{"compound": "underdense amorphous InGaZnO₄ of density 5.53 g/cm³", "system": "O atom (bonded to 1 In and 2 Ga at 1.84 to 2.17 Å), non-defective cell, melt-quench realization 1", "method": "HSE06 on r2SCAN geometries", "remark": "such values missed their lab check; a learned potential made the glass", "¹⁷O quadrupole coupling C_Q (eQV_zz/h) [MHz]": 4.63}